Simulation summary

Crystal; Symmetry; System; Theory; Minimum optical phonon frequency ω_min at the Γ point (imaginary modes negative) [1/cm]; Mean high-frequency relative permittivity; Polarization-averaged long-wavelength refractive index
Ba2SrO3; Cmcm; under 1.5 GPa pressure; DFT (r2SCAN); 89.20; 4.064; 2.016